First-principles data

[LDA] Fe₅Ga₃ (Cmmm): calculated bandgap = 0.0 eV
[GGA-PBEsol] Mg₂RuFeO₆ (R3), 100% unlike-species pairs, R3 ordering (remark: doubtful): net magnetic moment μ = 0.2 Bohr magnetons per atom
[PET-OMat-S (machine-learned potential)] AlB6Sb7 (R3): bulk modulus B_0 = 87 GPa
[r²SCAN+rVV10] C5H8F4N2O (C2/c), +1.5% biaxial strain in the (001) plane, other dimensions held: energy difference ΔE with respect to the unstrained lattice = 0.424 meV atom⁻¹, average in-plane normal stress (+ tensile, − compressive) = 0.454 GPa
[r²SCAN] LaCuAl (P-6m2), on the lattice of LaPdAl: calculated bandgap = 0.0 eV
[MN12-SX] Cr₄BC (I422), under biaxial strain of +1.6% in the (001) plane: DOS near E_F (about ±0.2 eV) = 0.403 states/eV per atom
[MACE-MPA-0 (machine-learned potential)] Al6Ge5 (R-3c): E_f = 0.1 eV per atom
[HSE] NiAs-type BaO (P63/mmc), -3% biaxial strain in the (10-10) plane: calculated bandgap = 3.8 eV; vs experimental value: unstrained BaO (cubic, Fm-3m): band gap = 3.8 eV (300 K)
[BEEF-vdW] Cs2InBiBr6 (Fm-3m): harmonic average of the effective mass of holes over crystal directions = 0.139 m_e
[HSE12] Nb4Ga3 (P6/mmm): DOS near E_F (about ±0.2 eV) = 0.402 states/eV per atom
[HISS] PuIn₂ (P6/mmm) (remark: not the ground state): net magnetic moment μ = 1.8 Bohr magnetons per atom
[TASK] Na₂MgH₄ (I4/mmm): CBM effective mass = 0.60 m_e
[PET-MAD-S 1.6 (machine-learned potential)] La3AsS (P21/m): V/N = 30 Å^3/atom
[GGA-PBEsol] Ru₄NiRh₃Co₆ (Pm): DOS near E_F (about ±0.4 eV) = 1.284 states/eV per atom, spin polarization P close to the Fermi level = -22.96 %, largest atomic spin magnetic moment = 1.849 Bohr magnetons
[r²SCAN] V₈Ga₄BC₃ (R3m), under biaxial strain of +0.8% in the (0001) plane: DOS near E_F (about ±0.4 eV) = 0.530 states/eV per atom, energy difference ΔE with respect to the unstrained lattice = 1.642 meV atom⁻¹, average in-plane normal stress (+ tensile, − compressive) = 2.685 GPa
[r²SCAN] Zr₃TaNb₈ (R3m): V/N = 20 Å^3/atom